First-principles data

Formula; Symmetry; Theory; Remark; Energy relative to the fcc structure [meV/atom]
hexagonal close-packed Ar; -; WC; doubtful: it includes the strain energy of another functional's geometry; 2.08
Rn; #229; r2SCAN+D3(BJ); -; 8.90
Xe; Im-3m; DFT-LDA; -; 12.08
Kr; P63/mmc; r2SCAN+D4; -; 0.00